Computed values

Q: What does r2SCAN+rVV10 give for 2D NbOI2 (monolayer, NbOI2 prototype) (ε_halogen-bridged = +2%, other axis fixed, relaxed from a polar start) (remark: not checked against measurements)?
A: The 2D stress σ along the M–O–M chain axis, positive for tension is 0.10 N/m and the 2D stress component along the axis of the halogen bridges, tensile positive is 1.36 N/m.